Simulation summary

With r2SCAN, we obtain for a Zn atom (bonded to 4 O; 2.47 Å from the defect) at interstitial H (charge -1; as a hydroxyl; nearest metals Zn at 2.2 Å, Zn at 2.4 Å, Zn at 2.5 Å, In at 3.0 Å and In at 3.1 Å) in amorphous In-Ga-Zn-O (In:Ga:Zn = 3:2:1) (remark: such values missed their lab check; a learned potential made the glass; the structure isn't a minimum in HSE06; it may ionize in a larger cell; metals trap two of the electrons, and in HSE06 such forms are almost never as stable as charge +1) a ⁶⁷Zn NMR quadrupolar coupling parameter C_Q of 36.8 MHz and a quadrupole asymmetry parameter η of 0.31. With HSE06-D3(BJ)//r2SCAN+rVV10, we obtain for the reaction O-H* + SiH3(NiPr2) → O-SiH3* + HNiPr2 (first ligand exchange) on SiO₂(0001) face of α-quartz with a geminal silanol density of 9.7 per nm² (1.44 nm² surface cell) (remark: not checked against measurements) an adsorption energy of the reactant before it reacts (negative values mean binding) of -0.66 eV, an energy of the separated products relative to the separated reactants of -0.60 eV, a reaction energy excluding product desorption (separated reactants to adsorbed products) of -0.90 eV and an energy needed to release the adsorbed product into the gas phase of 0.31 eV. With rev-vdW-DF2 + harmonic transition-state theory, we obtain for H migration toward the interior of ruthenium at its stepped (101̄5) surface (weakest-bound adatom at 9.9 H/nm² coverage (10 per cell), other adatoms staying on the surface, most stable site within 2.15 Å of the surface → most stable site at 2.15–4.3 Å depth, tunneling neglected) (remark: not checked against measurements) a rate constant at 200 °C expressed as log₁₀(k/s⁻¹) of 5.3, a rate constant at 300 °C expressed as log₁₀(k/s⁻¹) of 6.6 and a rate constant at 400 °C expressed as log₁₀(k/s⁻¹) of 7.6. Calculations on lanthanum-doped HfO₂, antipolar orthorhombic phase (Pbca), 6.25% of cation sites doped, 1.56% of oxygen sites vacant as compensation (Hf₃₀La₂O₆₃ SQS supercell, one configuration, matched to the polar phase's (001) plane at +3% biaxial strain, own lowest-energy orientation) with HSE06 on r2SCAN+rVV10 geometries (remark: not checked against measurements) yield an energy difference from the polar Pca2_1 film, E − E_film(Pca2_1) of -8.8 meV per formula unit. With RPBE, we obtain for O₂Zr (space group Pca2₁) (polar orthorhombic cell, lattice parameters b < c < a, [010] uniaxial tension, remaining stresses fully relaxed) (remark: not checked against measurements; the crystal gives way abruptly) a nominal tensile strain at the stress maximum of 10.6 %. Calculations on the pre-reactive complex for the protonolysis reaction RhF₆ + HCl → RhClF₅ + HF in the gas phase (quartet state) with ωB97X-D3(BJ) yield an interatomic distance R(Rh-F) for the bond cleaved during the reaction of 2.01 Å, a bond order (Mayer) of the Rh–F bond broken on going from reactants to products of 0.39, an interatomic distance R(H-Cl) for the bond cleaved during the reaction of 1.29 Å, a bond order (Mayer) of the H–Cl bond broken on going from reactants to products of 0.94, a separation of the rhodium and chlorine atoms between which the reaction forms a bond of 3.38 Å and a Mayer bond order of the new Rh–Cl bond made by the reaction of 0.04. With LDA, we obtain for layered hexagonal (held flat) AlN with Mg on 16.7% of the cation sites and Hf on 16.7% of the cation sites (clamped to the wurtzite phase's (0001) plane at +1% biaxial strain, one quasi-random Al32Mg8Hf8N48 cell) (remark: not checked against measurements) an energy difference from the wurtzite film, E − E_film(wurtzite) of 157.4 meV per formula unit. Calculations on ferromagnetic Ni(100) with one Ni atom at a depth of 1.7 Å replaced by Ag with BEEF-vdW on rescaled rev-vdW-DF2 geometries (remark: the same calculation in rev-vdW-DF2 missed its lab check on pure metals) yield an Ag-on-Ni substitutional formation energy E_form with chemical potentials from the elemental solids (Ni ferromagnetic) of 1.27 eV and an energy change on moving the impurity to this site from an equivalent site 5.2 Å below the surface of 0.10 eV. With HSE06 ΔSCF on r2SCAN+rVV10 geometries, we obtain for a C atom (bonded to 3 H and N; one of 8 alike) of intact adsorbed Hf(NMe2)4 on TiO₂(001) (anatase, hydroxylated, terminal OH at 4.7 nm⁻²) (θ = 0.78 nm⁻²) (remark: not checked against measurements; the real surface's full reconstruction is left out; at best metastable, as a reacted form is lower) a core-level C 1s binding-energy shift relative to C bonded to 3 H and N in gaseous Hf(NMe2)4, a mean over 8 such atoms of -0.08 eV. With PBE0-D3(BJ)//ωB97X-D3(BJ), we obtain for the gas-phase ion-pair formation e⁻ + PMe2(NiPr2) → PMe(NiPr2)⁺ + CH3⁻ + e⁻ (remark: not checked against measurements) a thermochemical reaction threshold ΔE(0 K) of 8.96 eV. Calculations on substitutional Mg on the Si site complexed with substitutional Al on the Si site in β-N₄Si₃ (minimum-energy configuration at every charge state) with HSE06 (remark: the pair may not be bound; the supercell may bias an open shell's anisotropy; not checked against measurements) yield a Fermi level above E_V at which the stable charge state changes between -1 and -2, for a hydrostatic volume change of -1.5% of 1.500 eV, a Fermi level above E_V at which the stable charge state changes between -1 and -2, for a hydrostatic volume change of +1.5% of 1.317 eV, a CTL (-1/-2) referenced to the valence band edge, -2% in-plane biaxial strain on (001) of 1.387 eV, a CTL (-1/-2) referenced to the valence band edge, +2% in-plane biaxial strain on (001) of 1.491 eV, a CTL (-1/-2) from the valence band edge at -1% strain, [100] uniaxial loading, most favourable orientation of 1.384 eV and a CTL (-1/-2) from the valence band edge at +1% strain, [100] uniaxial loading, most favourable orientation of 1.411 eV. With r2SCAN, we obtain for a Zn atom (with a share of the trapped electrons; neighbours O at 1.94, 2.04 and 2.19 Å; nearest metal Ga at 2.47 Å; 3.65 Å from the defect) at interstitial H (charge -1; as a hydroxyl; nearest metals Zn at 2.5 Å, Ga at 2.5 Å, Zn at 2.6 Å, Zn at 2.7 Å and Zn at 3.0 Å) in a-GaZnO (Ga:Zn = 1:2) (remark: such values missed their lab check; a learned potential made the glass; metals trap two of the electrons, and in HSE06 such forms are almost never as stable as charge +1; includes a lasting rearrangement of the glass) a ⁶⁷Zn NMR quadrupolar coupling parameter C_Q of -24.7 MHz and a quadrupole asymmetry parameter η of 0.59. With r2SCAN, we obtain for an O atom (bonded to 1 In and 2 Ga; 1.79 Å from the defect) at an O vacancy holding one H (charge +1; as H on metal; the missing O was bonded to 1 In and 2 Ga; nearest metals Ga at 1.6 Å, In at 2.1 Å, Ga at 2.1 Å, In at 3.5 Å and Ga at 3.7 Å) in a-InGaO (In:Ga = 1:1) (remark: not checked against measurements; a learned potential made the glass; without the cell's charged background, about 0.2 eV higher per unit of positive charge; with the core hole its sign may differ) an initial-state chemical shift of the O 1s binding energy from its mean in the defect-free film of 0.25 eV and an initial-state O 1s core-level binding energy shift relative to the same atom in the defect-free structure of 0.67 eV. Calculations on the etch step (*Br)(*SbH)GaBr2 → the surface without it + GaBr3(g) (GaBr3 leaving; once the site has reacted with 3 HBr) on bare (110) facet of GaSb (1.58 nm² surface cell) with rev-vdW-DF2//r2SCAN+rVV10 (remark: not checked against measurements; no saddle was found) yield an energy barrier of 1.28 eV. With ωB97M-V without VV10//ωB97X-D3(BJ), we obtain for gaseous Ru(acac)2(cod) (name: bis(acetylacetonato)(1,5-cyclooctadiene)ruthenium) a permanent electric dipole moment of 0.78 D. With HSE06 on r2SCAN+rVV10 geometries, we obtain for ZrO₂ in the polar orthorhombic phase (space group Pca2_1, No. 29) with uncompensated V_O on 1.56% of O sites (coherent with the polar phase's (111) plane at +2% biaxial strain, in its own energetically preferred orientation, Zr₃₂O₆₃ simulation cell) (remark: not checked against measurements) a calculated bandgap (counting any defect levels) of 2.19 eV.